Simulation summary

DFT (r2SCAN) run on In12TaP11F72 (space group #164) finished: density = 3.72 g/cm³, energy above competing phases = 37 meV/atom, cohesive energy = 4.09 eV/atom
DFT (r2SCAN) run on V-Ga compound V8Ga (space group #12) finished: density = 6.46 g/cm³, energy above competing phases = 40 meV/atom, cohesive energy = 4.56 eV/atom, states at Fermi level = 1.01 per eV per atom
DFT (r2SCAN) run on Fe-Zn compound Fe5Zn4 (space group #139) finished: density = 7.97 g/cm³, energy above competing phases = 34 meV/atom, cohesive energy = 3.23 eV/atom, states at Fermi level = 0.55 per eV per atom
DFT (r2SCAN) run on titanium molybdenum carbide (Ti4MoC5) (space group #166) finished: density = 5.68 g/cm³, energy above competing phases = 48 meV/atom, cohesive energy = 7.04 eV/atom, states at Fermi level = 0.21 per eV per atom
DFT (r2SCAN) run on barium nickel germanide (Ba2Ni5Ge4) (space group #12) finished: density = 6.78 g/cm³, energy above competing phases = 2 meV/atom, cohesive energy = 4.37 eV/atom, states at Fermi level = 0.60 per eV per atom
r2SCAN+rVV10 run on Pt2Bi3Te (space group P-3m1) finished: density = 12.00 g/cm³, energy above competing phases = 22 meV/atom, cohesive energy = 4.03 eV/atom, states at Fermi level = 0.43 per eV per atom
DFT (r2SCAN) run on manganese cobalt gallium germanide (Mn4Co8Ga3Ge) (space group #166) finished: density = 8.83 g/cm³, energy above competing phases = 1 meV/atom, cohesive energy = 4.18 eV/atom, states at Fermi level = 0.53 per eV per atom
DFT (r2SCAN) run on scandium nickel germanide (Sc2Ni3Ge5) (space group #72) finished: density = 6.79 g/cm³, energy above competing phases = 64 meV/atom, cohesive energy = 4.65 eV/atom, states at Fermi level = 0.26 per eV per atom
r2SCAN+rVV10 run on calcium tin selenide (Ca3SnSe4) (space group #166) finished: density = 4.38 g/cm³, energy above competing phases = 36 meV/atom, cohesive energy = 4.45 eV/atom
DFT (r2SCAN) run on Ca-Ga-Al compound Ca2GaAl (space group #63) finished: density = 3.00 g/cm³, energy above competing phases = 20 meV/atom, cohesive energy = 3.06 eV/atom, states at Fermi level = 0.52 per eV per atom
DFT (r2SCAN) run on Hf2ZrN4 (space group C2/m) finished: density = 8.99 g/cm³, energy above competing phases = 12 meV/atom, cohesive energy = 7.21 eV/atom
DFT (PBEsol) run on Zr31TiN32 (space group Pm-3m) finished: density = 7.36 g/cm³, energy above competing phases = 10 meV/atom, states at Fermi level = 0.33 per eV per atom
DFT (r2SCAN) run on Ge15TaTe8Se8 (space group P1) finished: density = 5.88 g/cm³, energy above competing phases = 154 meV/atom, cohesive energy = 3.32 eV/atom
r2SCAN+rVV10 run on Sr-Pd-Bi compound SrPdBi2 (space group #71) finished: density = 8.96 g/cm³, energy above competing phases = 38 meV/atom, cohesive energy = 3.49 eV/atom, states at Fermi level = 0.45 per eV per atom
r2SCAN+U run on sodium cobalt pyrophosphate (space group #113) finished: density = 3.03 g/cm³, energy above competing phases = 8 meV/atom
DFT (PBEsol) run on Sr16MoSi7O32 (space group P1) finished: density = 4.65 g/cm³, energy above competing phases = 29 meV/atom
r2SCAN+rVV10 run on CuAu-I-type Ga2SbAs finished: density = 5.49 g/cm³, energy above competing phases = 35 meV/atom, cohesive energy = 3.27 eV/atom
r2SCAN+rVV10 run on TaNi2Te3 (space group P21/m) finished: density = 8.28 g/cm³, energy above competing phases = 2 meV/atom, cohesive energy = 4.66 eV/atom, states at Fermi level = 0.38 per eV per atom
DFT (r2SCAN) run on barium hafnium oxide (Ba4HfO6) (space group #167) finished: density = 6.80 g/cm³, energy above competing phases = 58 meV/atom, cohesive energy = 5.99 eV/atom
DFT (r2SCAN) run on mercury ruthenium oxide (Hg2Ru2O7) (space group #227) finished: density = 8.89 g/cm³, energy above competing phases = -59 meV/atom, cohesive energy = 3.90 eV/atom
r2SCAN+rVV10 run on CaGeSe2 (space group P4/mmm) finished: density = 4.68 g/cm³, cohesive energy = 4.14 eV/atom
r2SCAN+rVV10 run on niobium nickel silicide (NbNiSi) (space group #62) finished: density = 7.47 g/cm³, energy above competing phases = -47 meV/atom, cohesive energy = 6.27 eV/atom, states at Fermi level = 0.60 per eV per atom
DFT (r2SCAN) run on orthorhombic LaScO3 (space group Pnma) finished: density = 5.78 g/cm³, energy above competing phases = -63 meV/atom, cohesive energy = 7.13 eV/atom [measured: density = 5.786 g/cm³ (perovskite, from unit-cell volume)]
r2SCAN+rVV10 run on zinc beryllium oxide (Zn3BeO4) (space group #121) finished: density = 5.47 g/cm³, energy above competing phases = 36 meV/atom, cohesive energy = 4.51 eV/atom
r2SCAN+rVV10 run on barium titanate (space group #38) finished: density = 6.04 g/cm³, energy above competing phases = -48 meV/atom, cohesive energy = 6.63 eV/atom [measured: BaTiO3 (tetragonal, P4mm): density = 5.9988 g/cm³ (single crystal, 298 K)]
r2SCAN+rVV10 run on copper aluminum tin selenide (CuAlSnSe4) (space group #82) finished: density = 5.07 g/cm³, energy above competing phases = 10 meV/atom, cohesive energy = 3.75 eV/atom
DFT (r2SCAN) run on magnesium zinc oxide (MgZn3O4) (space group #8) finished: density = 4.99 g/cm³, energy above competing phases = 25 meV/atom, cohesive energy = 4.11 eV/atom
DFT (r2SCAN) run on scandium telluride (Sc2Te) (space group #62) finished: density = 5.08 g/cm³, energy above competing phases = -7 meV/atom, cohesive energy = 4.37 eV/atom, states at Fermi level = 0.80 per eV per atom
r2SCAN+rVV10 run on scandium tantalum nitride (Sc4TaN5) (space group #71) finished: density = 6.51 g/cm³, energy above competing phases = 36 meV/atom, cohesive energy = 7.01 eV/atom, states at Fermi level = 0.17 per eV per atom
r2SCAN+U run on CaLaMnNbO6 (space group Pc) finished: density = 5.48 g/cm³, energy above competing phases = -14 meV/atom
DFT (r2SCAN) run on Hf5O2N5 (space group #12) finished: density = 11.88 g/cm³, energy above competing phases = 57 meV/atom, cohesive energy = 7.49 eV/atom, states at Fermi level = 0.08 per eV per atom
DFT (r2SCAN) run on rock-salt magnesium oxide finished: density = 3.60 g/cm³, energy above competing phases = -1570 meV/atom, cohesive energy = 5.25 eV/atom [measured: density = 3.58 g/cm³ (Irtran 5), cohesive energy = 1000 kJ/mol]